* La23Ti in P63/mcm, no. 193: DFT-r2SCAN V/N 37 Å3/atom
* ScSBr(001) surface in Pmmn, no. 59: r2SCAN+rVV10 ionization potential (IP) 7.0 eV
* MgInAsTe in P3m1, no. 156: r2SCAN+rVV10 V/N 31 Å3/atom
* HgBe7Te8 in C2, no. 5: DFT-HSE06 computed min. direct gap 2.50 eV, computed E_gap with SO coupling 2.16 eV
* zinc-blende BP in F-43m, (110) surface: r2SCAN+rVV10 depth of the valence band maximum below the vacuum level in semilocal DFT 5.70 eV, EA (semi-local DFT) 4.33 eV
* NbMn in Pm-3m, no. 221: DFT-r2SCAN magnetic moment per atom 0.0 μ_B/atom
* K3Cu2Au11 in Immm, no. 71: DFT-r2SCAN formation enthalpy -0.2 eV atom⁻¹
* Ba3Lu3IrO9 in R3, no. 146: DFT-r2SCAN magnetic moment per atom 0.0 μ_B/atom
* monoclinic VTe2 in C2/m: r2SCAN+rVV10 (remark: the magnetic order is undecided) magnetic moment per atom 0.5 μ_B/atom
* Ca16Si3Sb2Te7 in Pm, no. 6, v_Te^{0} defect, Te-rich: r2SCAN+rVV10 formation energy 4.4 eV
* Ba2MgS3 in Pnma: r2SCAN+rVV10 formation enthalpy -2.2 eV atom⁻¹
* Sc2Zr7N10 in C2/m, no. 12: DFT-r2SCAN shear modulus μ 158 GPa, Young's modulus 384 GPa
* TiVO4(OH) in P-1, no. 2: r2SCAN+U+rVV10 shear modulus μ 70 GPa, Young's modulus 177 GPa
* Cs3Nb8O12 in I4mm, no. 107: DFT-PBEsol magnetic moment per atom 0.0 μ_B/atom
* Ni19FeO20 in C2/m: r2SCAN+U shear modulus μ 99 GPa, Young's modulus 256 GPa
* Hf2GeSiO8 in I-4m2, no. 119: DFT-HSE06 computed min. direct gap 6.87 eV, computed E_gap with SO coupling 6.87 eV
* AlPaBr6Cl2 in Pm, no. 6: DFT-r2SCAN mass density 3.76 g/cm³, energy above the lowest-energy combination of other phases 37 meV atom⁻¹, cohesive energy of the solid 3.63 eV atom⁻¹
* Ti6PdZn in Pm-3: r2SCAN+rVV10 magnetic moment per atom 0.0 μ_B/atom
* Li2SrC3 in I4/mmm, no. 139: r2SCAN, for its lowest face specific surface energy 0.89 J m-2, ionisation energy (IE) for this crystal face 2.30 eV
* CuScTe2 in P3m1, no. 156: r2SCAN+rVV10 K0 63 GPa
* Ga4Al2O9(100) surface in C2/m, no. 12: DFT-r2SCAN surface energy 0.8 J m-2
* KTlZrF8 in C2/c, no. 15: DFT-r2SCAN self-trapped hole (STH) binding energy 1.72 eV, energy of the self-trapped hole level above the valence band maximum 3.76 eV
* Na(NH3)I in P21/m, no. 11: r2SCAN+rVV10 mass density 2.74 g/cm³, energy above the lowest-energy combination of other phases 7 meV atom⁻¹, cohesive energy of the solid 3.13 eV atom⁻¹
* MnF2 in Pbca: r2SCAN+U mass density 4.37 g/cm³, energy above the lowest-energy combination of other phases 5 meV atom⁻¹ [experimental value: MnF2 (tetragonal, P42/mnm): density = 3980 kg/m³ (298 K)]